Calculated properties

Li2In2TaNb3N8 [C222] was studied in DFT (PBEsol), where its alloy formation enthalpy from the I-4m2 parent compounds LiInTa2N4 and LiInNb2N4 equals -9.955 meV per atom.